Calculated properties

formula & space group & case & method & remark & result \\
\hline
amorphous SiO2 with 4.1 OH per nm² & - & reaction (O)2Al(OiPr)* + H2O → (O)2Al(OH)* + iPrOH (co-reactant's ligand exchange; following O-H* + AlMe2(OiPr) → O-AlMe(OiPr)* + CH4 and then O-H* + O-AlMe(OiPr)* → (O)2Al(OiPr)* + CH4; the grafted Al is bonded to two O, one OH and one Si of the surface), 1.45 nm² cell & r²SCAN+rVV10 & not checked against measurements; one patch of a glass that a learned potential made & reaction energy (from the separated reactants to the separated products) 0.31 eV; reaction energy (from the separated reactants to the separated products, at the best site found) 0.06 eV; reaction energy (from the separated reactants to the adsorbed products, before desorption) -1.56 eV; desorption energy of the gaseous product 1.87 eV \\
hydroxylated α-Al2O3(0001), with 5.1 terminal OH and 5.1 bridging OH per nm² & - & reaction O-H* + AlCl3 → O-AlCl2* + HCl (first ligand exchange), 1.37 nm² cell & rev-vdW-DF2//r²SCAN+rVV10 & not checked against measurements & reaction energy (from the separated reactants to the separated products) -1.35 eV \\
β-Si$_{3}$N$_{4}$ (0001) surface without adsorbates & - & C atom (bonded to 3 H and Al, and to Si of the surface) of intact adsorbed AlMe2(OiPr), coverage = 0.67/nm2 & r²SCAN+rVV10 & the surface is metastable, as it has a lower form; at best metastable, as a reacted form is lower & shortest bond length C-H 1.09 Å; longest bond length C-H 1.11 Å; bond length C-Al 2.25 Å; bond length C-Si (to the surface) 1.90 Å; height above the adsorbate-free surface's top heavy atom 1.4 Å \\
a-InGaZnO (In:Ga:Zn = 1:1:2) & - & O atom (bonded to 1 In, 1 Ga and 2 Zn; 2.92 Å from the defect) at an O vacancy holding one H (charge -1; as H on metal; the missing O was bonded to 1 In, 1 Ga and 1 Zn; nearest metals Ga at 1.7 Å, In at 2.2 Å, Zn at 2.4 Å, Zn at 3.1 Å and Zn at 3.2 Å) & r²SCAN & not checked against measurements; a learned potential made the glass; it may ionize in a larger cell; metals trap two of the electrons, and in HSE06 such forms are almost never as stable as charge +1; without the cell's charged background, about 0.2 eV higher per unit of positive charge; with the core hole its sign may differ & initial-state O 1s binding-energy shift (relative to its element's mean in the defect-free film) 0.19 eV; initial-state O 1s binding-energy shift (relative to the same atom without the defect) -0.06 eV \\
m-HfO$_{2}$ & - & Ca–F defect pair (Ca$_{Hf}$–F$_{i}$), spin state with total moment 1 μB for defect charge -2 and 0 μB for defect charge -3, metastable form of the defect at charge -2 & DD-r²SCAN & one charge is never the lowest (negative U) & mass-weighted displacement ΔQ between the charge states (-2/-3) 3.52 amu^½ Å; largest displacement of an atom between the charge states (-2/-3) 0.24 Å \\
beta-Ga$_{2}$O$_{3}$ & - & Si–Zn defect pair (Si$_{Ga}$–Zn$_{Ga}$), ground-state configuration in each charge state & r²SCAN & the supercell may bias an open shell's anisotropy; not checked against measurements & slope of the formation energy with tensile biaxial strain in the (001) plane (charge +1, Fermi level at the valence band top) -18 meV/%; slope of the formation energy with tensile strain under uniaxial stress along [100] (charge +1, Fermi level at the valence band top) -24 meV/% \\
amorphous In-Ga-Zn oxide (In:Ga:Zn = 1:4:1) & - & O atom (bonded to 3 Ga; 3.29 Å from the defect) at an O vacancy (charge 0; the missing O was bonded to 1 In, 1 Ga and 1 Zn; nearest metals Ga at 1.5 Å, In at 1.6 Å, Zn at 2.2 Å, Ga at 3.3 Å and Ga at 3.6 Å) & r²SCAN & not checked against measurements; a learned potential made the glass; with the core hole its sign may differ & initial-state O 1s binding-energy shift (relative to its element's mean in the defect-free film) -0.22 eV; initial-state O 1s binding-energy shift (relative to the same atom without the defect) 0.08 eV \\
amorphous indium gallium oxide with an atomic In:Ga ratio of 2:1 & - & O atom (bonded to 3 In and 1 Ga; 3.94 Å from the defect) at an O vacancy with one H 2.6 Å away (charge -1; as H on metal; the missing O was bonded to 2 In and 1 Ga; the metals nearest to the vacant site are In at 1.4 Å, In at 1.9 Å, Ga at 2.2 Å, In at 3.4 Å and In at 3.4 Å) & r²SCAN & such values missed their lab check; a learned potential made the glass; metals trap two of the electrons, and in HSE06 such forms are almost never as stable as charge +1 & quadrupole coupling C_Q of ¹⁷O -1.93 MHz; field-gradient asymmetry η 0.72 \\
RhAl & Pm-3m & Cu on Al's site & optB86b-vdW on r²SCAN geometries & not checked against measurements & solution energy (against bulk Cu and bulk Al) 1.31 eV \\
gaseous RuBr3 & - & name: ruthenium tribromide & binary-encounter-Bethe (BEB) theory on G0W0 levels//ωB97X-D3(BJ) & not checked against measurements & electron-impact ionization rate coefficient (Maxwellian electrons, kT = 2 eV) 6.2e-16 m³/s; electron-impact ionization rate coefficient (Maxwellian electrons, kT = 3 eV) 5e-15 m³/s; electron-impact ionization rate coefficient (Maxwellian electrons, kT = 5 eV) 3.1e-14 m³/s; electron-impact ionization rate coefficient (Maxwellian electrons, kT = 10 eV) 1.5e-13 m³/s \\
Ge grain-boundary diffusion in fcc Rh along the Σ5 (310)[001] symmetric tilt boundary & - & - & GGA-PBEsol & the same calculation in r2SCAN missed its lab check; may depend on the cell's width & migration barrier of the Ge interstitial or interstitialcy (along [001]) 1.53 eV; migration barrier of the Ge interstitial or interstitialcy (along [1-30]) 1.33 eV \\
a-InGaZnO (In:Ga:Zn = 3:1:2) & - & O atom (bonded to 3 In and 1 Ga; 2.42 Å from the defect) at an O vacancy holding two H (charge 0; as two H on metals; the missing O was bonded to 1 In and 2 Zn; nearest metals Zn at 2.0 Å, In at 2.0 Å, Zn at 2.3 Å, In at 3.2 Å and Ga at 3.5 Å) & r²SCAN & not checked against measurements; a learned potential made the glass; with the core hole its sign may differ & initial-state O 1s binding-energy shift (relative to its element's mean in the defect-free film) 0.69 eV; initial-state O 1s binding-energy shift (relative to the same atom without the defect) -0.11 eV \\
monoclinic ZrO$_{2}$ & P2$_{1}$/c, no. 14 & Sr replacing Zr, spin state with total moment 1 μB for defect charge -1 and 0 μB for defect charge -2 & r²SCAN & one charge is never the lowest (negative U); this method missed its lab check & transition level above valence band (-1/-2) 0.43 eV; transition level below conduction band (-1/-2) 3.72 eV \\
the reaction CH3Cl* → CH3* + Cl* on Al-terminated NiAl(100) & - & - & r²SCAN+rVV10//rev-vdW-DF2 & the same calculation in rev-vdW-DF2 missed its lab check & activation barrier from the adsorbed reactant 0.12 eV; energy of the transition state relative to the gas-phase reactant -0.42 eV \\
ordered Ga$_{0.5}$Al$_{0.5}$Sb & P$\bar{4}$m2, no. 115 & vanadium replacing Ga, ordered phase of the alloy & r²SCAN+rVV10 with HSE06 band edges & a further charge may be stable; this method missed its lab check & highest stable charge 0.00 e; lowest stable charge -1 e \\
N2H4 adsorbed on Mo(110) precovered with 1.7 C6H6 per nm² & - & 1.75 nm² cell & rev-vdW-DF2 & - & shortest bond from adsorbate N to surface Mo 2.29 Å; N-H bond length within the adsorbate 1.03 Å; N-N bond length within the adsorbate 1.46 Å \\